First-principles data

Calculations on HfPd in Cmcm, No. 63 with DFT (PBEsol) yield an electron-phonon coupling strength λ of 0.528 and an electronic mean free path at room temperature of 4.465 nm. Calculations on Hf₆CNO in P312, No. 149 with hybrid DFT (HSE06) yield a DOS near EF (about ±0.2 eV) of 0.469 states/eV per atom.